Computed values

Compound  Space group  Method  Remark  Formation energy per atom [eV per atom]
W3P  I-42m  MACE-MPA-0 (machine-learned potential)  -  -0.14
IrRu$_{3}$  Pmm2  LDA  doubtful: it includes the strain energy of another functional's geometry  -0.02
SnAg  P6$_{3}$/mmc  r²SCAN  -  0.09
ordered Hf$_{0.5}$Ti$_{0.5}$N  C2/m  SevenNet-l3i5 (machine-learned potential)  -  -1.68